Calculated properties

ZrTiN2O (C2/m) by DFT (PBEsol) (remark: doubtful: the cell and its end members may not have kept one structure) → mixing energy relative to Ti2N2O and Zr2N2O in the C2/m structure -45.51 meV per atom